1. trigonal InBSb₂ (P3m1): PET-OMat-S (machine-learned potential) volume 25.9 Å³ per atom
2. AlB2As2P (P3m1): PW91 (remark: doubtful: it includes the strain energy of another functional's geometry) formation energy -0.05 eV per atom
3. KBa2Ni3O6 (Fmmm): PBE+U largest spin moment on one atom 1.020 μB
4. CuSn3O4, sheet: PBEsol+U calculated band gap 0.00 eV
5. cubic BeTe (F-43m): r2SCAN+D4 calculated smallest direct gap 4.020 eV [measured: smallest direct gap = 4.1 eV (298 K)]
6. forsterite (Mg₂SiO₄), +1.6% [100] uniaxial strain: HSE06@PBE calculated band gap 6.70 eV [measured: unstrained Mg2SiO4 (forsterite, Pnma): band gap = 8.8 eV (298 K, approximate value)]
7. orthorhombic Sb₂CoAlO₆ (Pmm2): rev-vdW-DF2 (remark: doubtful: the gap is so narrow that the bands may be inverted) hole mass (harmonic mean over directions) 1.625 m_e
8. orthorhombic SnAl₂Zr (Pmm2), +2% [100] uniaxial strain: WC density of states within about 0.2 eV of the Fermi level 0.437 states/eV per atom